Computed values

- ScVSi4, (110) thin film, approximately 8 Å thick, indexed in the ordered unit cell, with Mg on the outermost Sc sites: DFT-r2SCAN (remark: doubtful: the cells may differ in a second way, such as a distortion that only some of them made, so their differences needn't come from the stated change) density of states within about 0.2 eV of the Fermi energy 0.542 states/eV per atom
- GaSe, 2D sheet: HSEsol calculated largest energy gap near the Fermi level 2.616 eV, calculated E_gap (HOMO-LUMO) 2.616 eV
- W3Ge2Si4(100) surface [C2/m, No. 12], 17.9 Å thick film: DFT-PBEsol E_vac − EF 4.74 eV
- rutile GeO2 [P42/mnm], neutral Ge vacancy, 24-atom cell, O-rich: DFT-r2SCAN ΔEf 6.70 eV
- CuHfTiSb3 [Pmm2], neutral H interstitial, 24-atom cell, from the pure elements: DFT (LDA) (remark: doubtful: it includes the strain energy of another functional's geometry) ΔEf -0.90 eV
- Zr3Cl2F4, sheet: PBEsol+SOC ionization energy 4.15 eV
- NaAlSi [Cmme], Sn substituting for Si, under -1% of biaxial strain in the (110) plane, 1 in 8: DFT-PBE ΔE_sub 0.13 eV
- Hf2CN [R-3m, No. 166], neutral C on the N site, supercell size: 28 atoms: DFT-PBEsol mean radial displacement of the defect's first coordination shell (positive outward) -0.010 angstrom, largest displacement magnitude among host-lattice atoms 0.013 angstrom